Calculated properties

Compound, Method, Remark, Result
the reaction cyclo[C(CH2CH3)(O)CCHCHCHCH]* + O* → cyclo[C(CH2CH3)(O)CCCHCHCH]* + OH* on Mo(321), harmonic transition-state theory on r2SCAN+rVV10//rev-vdW-DF2, the same calculation in rev-vdW-DF2 missed its lab check on barriers, "log10 of the site-normalized forward rate constant in s⁻¹ at unit coverages, 200 °C 0.8; log10 of the site-normalized forward rate constant in s⁻¹ at unit coverages, 300 °C 3.1; log10 of the site-normalized forward rate constant in s⁻¹ at unit coverages, 400 °C 4.7; lg(k_rev/s⁻¹) at 300 °C, site-normalised, unit coverages 2.4"
reaction Ni(Cp)* + H* → Ni* + CpH* on Ni/Si-terminated NiSi(111), harmonic transition-state theory on RPBE//rev-vdW-DF2, "the saddle is only one stage's, and another may be higher; DFT didn't follow the whole path", "log10 of the site-normalized forward rate constant in s⁻¹ at unit coverages, 200 °C -3.0; log10 of the site-normalized forward rate constant in s⁻¹ at unit coverages, 300 °C -0.2; log10 of the site-normalized forward rate constant in s⁻¹ at unit coverages, 400 °C 1.9; lg(k_rev/s⁻¹) at 300 °C, site-normalised, unit coverages 5.1"
reaction RuO(EtCp)* → Ru(EtCp)* + O* on Ru(10-11), harmonic transition-state theory on RPBE//rev-vdW-DF2, -, "decadic logarithm of the forward rate coefficient in s⁻¹ at 200 °C 11.4; decadic logarithm of the forward rate coefficient in s⁻¹ at 300 °C 11.6; decadic logarithm of the forward rate coefficient in s⁻¹ at 400 °C 11.8; lg(k_rev/s⁻¹) at 300 °C, site-normalised, unit coverages 6.7"
*Rh(CH2CHCH) → *Rh + *CH2CHCH on Rh(111), harmonic transition-state theory on r2SCAN+rVV10//rev-vdW-DF2, the same calculation in rev-vdW-DF2 missed its lab check on barriers; the slab's lower magnetic state isn't used, "decadic logarithm of the forward rate coefficient in s⁻¹ at 200 °C 6.7; decadic logarithm of the forward rate coefficient in s⁻¹ at 300 °C 7.8; decadic logarithm of the forward rate coefficient in s⁻¹ at 400 °C 8.6; lg(k_rev/s⁻¹) at 300 °C, site-normalised, unit coverages 11.6"